Computed values

Ba3NbFe2S9 (P-3m1) by GGA-PBEsol -> formation energy per atom -1.19 eV per atom
ordered Be2Hf0.25Ti0.75 (Fmmm) by PBEsol+SOC -> formation energy per atom -0.14 eV per atom
La3CuSiS7 (P63) by r²SCAN -> formation energy per atom -1.93 eV per atom
CuCoS2 (P63/mmc) by MACE-MPA-0 (machine-learned potential) -> formation energy per atom -0.29 eV per atom
TiRhCoZn (F-43m) by HSE -> formation energy per atom -0.55 eV per atom
TlUF6 (R-3) by SevenNet-l3i5 (machine-learned potential) -> formation energy per atom -3.22 eV per atom
La2CoNiC (P4/mmm) by optB88-vdW -> formation energy per atom -0.28 eV per atom
MgZnSn (P63/mmc) by GGA-PBEsol -> formation energy per atom -0.06 eV per atom
Li2CuIn (F-43m) by MACE-MPA-0 (machine-learned potential) -> formation energy per atom -0.22 eV per atom
Pt3Te2 (Cmcm) by GGA-PBEsol -> formation energy per atom -0.08 eV per atom
Hf3Nb3N4O6 (Amm2) by GGA-PBEsol -> formation energy per atom -2.34 eV per atom
C6H14N4O4Te2 (P-1) by SevenNet-l3i5+D3(BJ) (machine-learned potential) (remark: doubtful: it relaxed to a cell whose proportions differ from the given one's by over 8%) -> formation energy per atom -0.36 eV per atom
C6H4BClF3NO2 (C2/c) by LDA (remark: doubtful: it includes the strain energy of another functional's geometry) -> formation energy per atom -0.90 eV per atom
Bi2Ge2Se7 (C2/m) by LDA (remark: doubtful: it relaxed to a cell whose proportions differ from the given one's by over 8%) -> formation energy per atom -0.04 eV per atom
BaSrLaTaO6 (Cm) by SevenNet-0 (machine-learned potential) -> formation energy per atom -3.13 eV per atom
In5Al2P5As2 (Imm2) by BEEF-vdW (remark: doubtful: it includes the strain energy of another functional's geometry) -> formation energy per atom -0.30 eV per atom
Cu2ZnBr2I2 (P1) by r²SCAN -> formation energy per atom -0.64 eV per atom
Sc5AsTe4 (Immm) by MACE-MPA-0 (machine-learned potential) -> formation energy per atom -1.20 eV per atom
Pb3Se4 (C2/m) by GGA-PBEsol -> formation energy per atom -0.30 eV per atom
Ba3Sc4O9 (R-3) by MACE-MPA-0 (machine-learned potential) -> formation energy per atom -3.35 eV per atom
Mg4Ta2Pd3Pt3 (P4/mmm) by vdW-DF-C09 -> formation energy per atom -0.67 eV per atom
RhMgIn3 (Pm-3m) by GGA-PBEsol -> formation energy per atom -0.02 eV per atom
LiBiO2 (P63/mmc) by r²SCAN -> formation energy per atom -1.40 eV per atom
MnCu2Sn (I4/mmm) by OFR2 (remark: not the ground state; doubtful: it includes the strain energy of another functional's geometry) -> formation energy per atom 0.09 eV per atom